{"formula": "oxidation of the Ge–Si bond in SiGe (modeled by the cluster Ge(SiH3)(OH)2-SiH3) by H2O2 combined with NH3 in aqueous solution", "case": "stepwise oxidation mechanism, with 3 additional explicit waters, etchant as a preformed complex at 1 M", "xc": "PBE0-D3(BJ)/SMD//B3LYP-D4", "remark": "this method missed its lab check; ωB97M-V's barriers for Ge and SiGe are far above those from measured etch rates", "Gibbs energy barrier at 25 °C (largest rise from the reactants or any minimum reached first) [kJ/mol]": 52.5, "log10 of the Eyring rate per bond in s⁻¹ (25 °C, 1 mol/L of preassociated etchant)": 3.6}
{"formula": "reconstructed clean β-Ga2O3(010) surface after adsorption of 10.2 HCl molecules per nm²", "case": "reaction HCl(g) → HCl(surface, split or whole), 1.37 nm² supercell", "xc": "HSE06//r²SCAN+rVV10", "remark": "not checked against measurements; a rebuilt layer, which a real surface needn't reach", "mean reaction energy (from zero up to this coverage) [eV]": -1.35, "mean reaction energy (from 7.3 per nm² up to this coverage) [eV]": -0.60}
{"formula": "an N dangling bond (backed by two Si and one Ga) with S in place of the N near the interface of Si3N4 on the polar faces of GaN", "case": "1.3 Å into the amorphous Si3N4 from interface 1, the Ga face, (0001), of GaN against Si3N4", "xc": "DFT-HSE06", "remark": "one site in one model; shallow levels aren't counted", "stable charge across the gap of GaN [e]": 0.00}
{"formula": "lone Sr atom on a substrate-free pristine 1T-HfS2 single layer", "xc": "r²SCAN+rVV10", "remark": "this method missed its lab check; may not be converged", "energy relative to the free atom (at the transition state for passing through) [eV]": 2.55, "energy relative to bulk Sr (at the transition state for passing through) [eV]": 4.53}
{"formula": "Ho-doped tetragonal (P42/nmc) HfO2 with Ho on 12.5% of cation sites and compensating vacancies on 3.12% of O sites", "case": "stress-free, Hf28Ho4O62 SQS supercell, one configuration", "xc": "DFT-HSE06", "remark": "the same calculation in r2SCAN+rVV10 missed its lab check; the tetragonal cell is distorted, and is tetragonal only on average; the cell is held, and may deform if free", "mean static permittivity (at fixed strain)": 35.5, "lowest principal static permittivity (at fixed strain)": 28.9, "middle principal static permittivity (at fixed strain)": 30.3, "highest principal static permittivity (at fixed strain)": 47.4}
{"formula": "hafnium silicate", "sg": "I41/amd", "case": "boron–hydrogen defect pair (B_Si–H_i), charge +1, spin 1/2, about C1 symmetry, nucleus: O with 1 B at 1.42 Å and 2 Hf at 2.15 to 2.22 Å, 2.49 Å from the atom with the most spin", "xc": "r²SCAN on HSE06 geometries", "remark": "in a test radical the isotropic part was over 25% off the all-electron value", "isotropic ¹⁷O hyperfine coupling a [MHz]": -7.25, "axial ¹⁷O hyperfine coupling b (A∥ = a + 2b) [MHz]": -10.4}
{"formula": "amorphous In-Ga-Zn-O (In:Ga:Zn = 2:1:3)", "case": "O atom (bonded to 1 In, 1 Ga and 2 Zn; 3.49 Å from the defect) at interstitial H (charge -1; as H on metal; nearest metals Zn at 1.6 Å, Zn at 1.7 Å, Zn at 2.8 Å, Zn at 2.8 Å and Ga at 3.0 Å)", "xc": "DFT-r2SCAN", "remark": "such values missed their lab check; a learned potential made the glass; usually not the lowest form at this charge", "quadrupole coupling C_Q of ¹⁷O [MHz]": 3.40, "field-gradient asymmetry η": 0.56}
{"formula": "non-crystalline In-Ga oxide of metal composition In:Ga = 2:1", "case": "O atom (bonded to 2 In and 2 Ga at 1.95 to 2.31 Å), pristine, quenched model 5", "xc": "r²SCAN with semicore states", "remark": "such values missed their lab check; a learned potential made the glass", "quadrupole coupling C_Q of ¹⁷O [MHz]": 3.11}
{"formula": "carbon", "sg": "Fd-3m", "case": "yttrium at a substitutional site (Y_C), μ_tot(q = +2) = 1 μB, μ_tot(q = +1) = 0 μB", "xc": "DFT-r2SCAN", "remark": "may be a broken-symmetry spin state; the spin is unsure; one charge would lose its carrier to a band; such energies were too low in their lab check", "vertical emission energy if radiative (electron capture at charge +2) [eV]": 4.34}
{"formula": "gallium arsenide", "case": "beryllium–oxygen defect pair (Be_Ga–O_As), charge -1, spin 1/2, about Cs symmetry, nucleus: As with 4 Ga at 2.44 to 2.46 Å, 2.46 Å from the atom with the most spin", "xc": "PBEsol on HSE06 geometries", "remark": "this charge is never the stable one; the isotropic part lacks core polarization; in a test radical the isotropic part was over 25% off the all-electron value", "isotropic ⁷⁵As hyperfine coupling a [MHz]": 61.4, "axial ⁷⁵As hyperfine coupling b (A∥ = a + 2b) [MHz]": 16.3}
{"formula": "4H-silicon carbide", "case": "phosphorus–scandium defect pair (P_C–Sc_Si), minimum-energy configuration at every charge state", "xc": "DFT-r2SCAN", "remark": "not checked against measurements", "lowest principal value of the elastic dipole (positive if it expands the crystal) (charge +1, Fermi level at the valence band top) [eV]": 15.2, "middle principal value of the elastic dipole (positive if it expands the crystal) (charge +1, Fermi level at the valence band top) [eV]": 34.5, "highest principal value of the elastic dipole (positive if it expands the crystal) (charge +1, Fermi level at the valence band top) [eV]": 34.9}
{"formula": "initially clean amorphous Al2O3 with 2.7 O atoms per nm² replaced by S", "case": "1.11 nm² supercell", "xc": "r²SCAN+rVV10", "remark": "a rebuilt layer, which a real surface needn't reach; from a provisional projection; one patch of a glass that a learned potential made", "mean S-Al ICOHP (added S bonded to 2 Al) [eV]": -6.41, "mean S-Al bond order ICOBI (added S bonded to 2 Al)": 0.91}
{"formula": "zincblende boron nitride", "case": "diffusion of nitrogen-site fluorine via nitrogen vacancies, path: the lowest for long-range travel, charge +3", "xc": "DFT-HSE06", "remark": "the pair may not be bound; not checked against measurements", "migration barrier [eV]": 6.08}
{"formula": "cuprous oxide", "sg": "Pn-3m", "case": "hydrogen in an interstitial position (H_i), net spin moment: 1 μB for charge 0, 0 μB for charge -1, metastable defect configuration for charge -1", "xc": "HISS", "remark": "such barriers missed their lab check, and real ones can be far lower", "classical capture barrier from the configuration-coordinate curves (electron capture at charge 0) [eV]": 0.72, "Marcus capture barrier (electron capture at charge 0) [eV]": 0.51}
{"formula": "shorted Hf0.5Zr0.5O2-based FeCAP (Pca21 phase, (111) orientation) with Ir(111) electrodes", "case": "6 cation planes thick, ordered alloy, fcc Ir strained to fit the film, abrupt single-domain model, polarization counted from cubic fluorite, with 1/2 O added and 1/2 H added for each outermost cation at its top interface, at the bottom electrode", "xc": "PBEsol with a finer k-mesh on r²SCAN+rVV10 geometries", "remark": "the same calculation in r2SCAN+rVV10 missed its lab check; includes any change in the interface's bonding", "change in the electron barrier on polarization switching (pointing away from the electrode minus toward it) [eV]": -0.09}
{"formula": "HZO", "sg": "Pc", "case": "nitrogen–tantalum defect pair (N_O–Ta_Hf), polar orthorhombic phase, Hf and Zr in alternate (001) planes, charge +1, spin 1/2, on the O site with 2 Hf and 1 Zr at a mean 2.11 Å, about C1 symmetry, nucleus: Ta with 1 N at 2.00 Å and 6 O at 2.01 to 2.17 Å, part of the defect, 2.0 Å from the atom with the most spin", "xc": "PBEsol on HSE06 geometries", "remark": "transition-metal guests' couplings missed their lab check; this charge is never the stable one; the isotropic part lacks core polarization", "axial ¹⁸¹Ta hyperfine coupling b (A∥ = a + 2b) [MHz]": 2.11}
{"formula": "MgZn3Se4", "sg": "P-43m", "case": "cobalt-for-magnesium substitution (Co_Mg), alloy with an ordered atomic arrangement", "xc": "r²SCAN with HSE06 band edges", "remark": "this method missed its lab check", "lowest stable charge [e]": -1}
{"formula": "Si-Si bond-cleavage reaction of SiH2(NH2)-SiH3 with HF in aqueous medium (Si-rich silicon nitride cluster model)", "case": "plus 3 explicit H2O, etchant conc. 1 M, proceeding associatively on a path other than the lowest found", "xc": "PBE0-D3(BJ)/SMD//B3LYP-D4", "remark": "this method missed its lab check; rough, as a constrained structure stands in for a saddle", "Gibbs energy barrier at 25 °C (largest rise from the reactants or any minimum reached first) [kJ/mol]": 104.2}
{"formula": "extra carbon atom in an interstitial position near the SiO2/SiC(11-20) boundary (4H polytype)", "case": "1.3 Å into the amorphous SiO2 from interface 2, bonded to 1 C + 1 H + 1 O + 1 Si at charge +2, bonded to 1 O + 2 Si at charge -2", "xc": "DFT-HSE06", "remark": "one site in one model; the defect moves or rebonds away from this site", "net spin moment (charge state +1) [μB]": 1, "length of the C atom's shortest bond, to H (charge state +1) [Å]": 1.072, "intrinsic atomic orbital (IAO) charge of the C atom (charge state +1) [e]": -0.22, "largest Hirshfeld spin of one atom, on C (charge state +1) [μB]": 0.34}
{"formula": "N in-diffusion at γ-TiAl(110) with Al termination", "case": "indices of the four-atom cell, the most weakly bound atom of an adsorbed layer of 4.4 N atoms/nm² (3 per cell), with the others left on the surface, from its most stable site on the surface to that up to 2.15 Å deep", "xc": "r²SCAN+rVV10 on rescaled rev-vdW-DF2 geometries", "remark": "not checked against measurements; the slab may have a lower magnetic state; the shallow and deep sites lie at nearly one depth", "overall barrier (without zero-point energy) [eV]": 0.85}
{"formula": "bixbyite indium oxide", "case": "selenium-for-oxygen substitution (Se_O), net spin moment: 1 μB for charge +3, 0 μB for charge +2, metastable defect configuration for charge +2", "xc": "DD-r²SCAN", "remark": "it has rearranged away from the named sites; one charge is never the lowest (negative U)", "mass-weighted displacement ΔQ between the charge states (+3/+2) [amu^½ Å]": 5.60, "largest displacement of an atom between the charge states (+3/+2) [Å]": 0.38}
{"formula": "Co/Si-terminated CoSi2(110) with one Si atom 3.8 Å below the surface replaced by Ni", "xc": "rev-vdW-DF2", "height of Ni above the clean surface's top atoms [Å]": -3.81, "displacement of Ni from the lattice site [Å]": 0.01, "distance from Ni to the nearest Co [Å]": 2.31, "distance from Ni to the nearest Si [Å]": 2.63, "Bader charge of Ni [e]": -0.02, "largest displacement of a host atom [Å]": 0.04}
{"formula": "reactant-side complex (gas-phase ligand exchange, ScH2Cl + AlH3 → ScH3 + AlH2Cl)", "case": "in the singlet electronic state", "xc": "ωB97M-V//ωB97X-D3(BJ)", "remark": "not checked against measurements", "enthalpy at 298 K relative to the separated reactants [kJ/mol]": -178.3}
{"formula": "O vacancy with added S near the amorphous HfO2/amorphous In2O3 interface", "case": "0.0 Å from interface 1 on the amorphous HfO2 side", "xc": "DFT-HSE06", "remark": "one site in one model; one charge is only metastable; the defect moves or rebonds away from this site; includes a wider rearrangement of the stack; an unsure charge correction; its depth differs with its charge; this method missed its lab check", "transition level above valence band of amorphous In2O3 (+4/+3) [eV]": 3.19}
{"formula": "inward diffusion of H at the Ni-terminated δ-Ni2Si(100) surface", "case": "axes b < a < c, the most weakly bound atom of an adsorbed layer of 9.6 H atoms/nm² (5 per cell), with the others left on the surface, from its most stable site on the surface to that up to 2.15 Å deep, no tunneling", "xc": "BEEF-vdW + harmonic transition-state theory on rescaled rev-vdW-DF2 geometries and vibrations", "remark": "not checked against measurements; metastable, as a structure with two adatoms bonded lies lower", "log10 of the rate constant in s⁻¹ (200 °C)": 0.5, "log10 of the rate constant in s⁻¹ (300 °C)": 2.7, "log10 of the rate constant in s⁻¹ (400 °C)": 4.3}
{"formula": "non-crystalline ZnSnO3", "case": "reaction Sn-O + NH3 → Sn-NH2 + H-O of one molecule with one Sn-O bond, attack at Sn in 6-fold O coordination, breaking a typical 2.06 Å bond to O, which has 2 Zn and 2 Sn nearest neighbors and bond angles of 91°, 98° and 104° with that bond", "xc": "r²SCAN+rVV10", "remark": "not checked against measurements; a learned potential made the glass; other bonds change too; the search is unsure in glasses with a metal; includes a lasting rearrangement of the glass", "energy of the molecule beside the bond before it reacts (relative to the free gas and the empty glass) [eV]": 1.33}
{"formula": "ferroelectric o-phase (Pca21) Hf0.5Zr0.5O2 (001) layer between two grounded Mo (110) contacts", "case": "8 cation planes thick, ordered alloy, bcc Mo strained to fit the film, abrupt single-domain model, polarization counted from cubic fluorite, with Ru in place of the metal of the electrode's first plane at its top interface, at the bottom electrode", "xc": "LDA on r²SCAN+rVV10 geometries", "remark": "the same calculation in r2SCAN+rVV10 missed its lab check; an electrode reconstructed; includes any change in the interface's bonding", "change in the electron barrier on polarization switching (pointing away from the electrode minus toward it) [eV]": 0.20}
{"formula": "GaN(0001), with three F for every four top Ga atoms, after adsorbing 3.8 HF per nm²", "case": "removal of one surface atom as GaF3(g), 1.05 nm² cell", "xc": "r²SCAN+rVV10", "remark": "not checked against measurements; a rebuilt layer, which a real surface needn't reach; an upper bound; the polar slab has an unscreened field", "removal energy (at the easiest site found, with any ligands taken from the surface) [eV]": 4.72}
{"formula": "reaction 1/2 [Cu(Me-amd)]2(g) + Al(CH3)3(g) → Cu(s) + Al(Me-amd)(CH3)2(g) + CH3(g)", "case": "Me-amd: N,N'-dimethylacetamidinate", "xc": "r²SCAN+rVV10//rev-vdW-DF2", "remark": "this method missed its lab check, putting depositions too far uphill", "electronic reaction energy [eV]": -0.60, "reaction free energy with each gas at 1 bar (200 °C) [eV]": -1.05, "reaction free energy with each gas at 1 bar (300 °C) [eV]": -1.13, "reaction free energy with each gas at 1 bar (400 °C) [eV]": -1.21}
{"formula": "amorphous In-Ga oxide (In:Ga = 1:1)", "case": "O atom (bonded to 2 In and 1 Ga; 2.60 Å from the defect) at interstitial H (charge -1; as H on metal; nearest metals Ga at 1.5 Å, In at 2.3 Å, Ga at 3.2 Å, In at 3.3 Å and Ga at 3.3 Å)", "xc": "LAK on r²SCAN geometries", "remark": "such values missed their lab check; a learned potential made the glass; usually not the lowest form at this charge", "quadrupole coupling C_Q of ¹⁷O [MHz]": 5.49}
{"formula": "gas-phase oxidative addition MoHCp(CO)2 + SiH2Cl2 → MoH2(SiHCl2)Cp(CO)2", "xc": "PW6B95-D3(BJ)//ωB97X-D3(BJ)", "remark": "the same calculation in ωB97M-V missed its lab check on transition metals' reaction enthalpies; the bond is only partly broken in the product", "reaction enthalpy at 298 K [kJ/mol]": -164.2}
{"formula": "m-hafnium oxide", "case": "lanthanum–niobium defect pair (La_Hf–Nb_Hf), minimum-energy configuration at every charge state", "xc": "DFT-r2SCAN", "remark": "the supercell may bias an open shell's anisotropy; not checked against measurements", "lowest principal value of the elastic dipole (positive if it expands the crystal) (charge +1, Fermi level at the valence band top) [eV]": 6.8, "middle principal value of the elastic dipole (positive if it expands the crystal) (charge +1, Fermi level at the valence band top) [eV]": 15.5, "highest principal value of the elastic dipole (positive if it expands the crystal) (charge +1, Fermi level at the valence band top) [eV]": 22.9}